Q: What does PET-OMat-S (machine-learned potential) give for Al7Ga [Fm-3m, no. 225]?
A: The alloy formation energy referenced to the Fm-3m phases of aluminum and gallium is 10.17 meV/atom.

Task: estimate the revPBE result for AlGa [P4/mmm] (remark: doubtful: it includes the strain energy of another functional's geometry).
Answer: alloy formation energy referenced to the Fm-3m phases of aluminum and gallium 42.14 meV/atom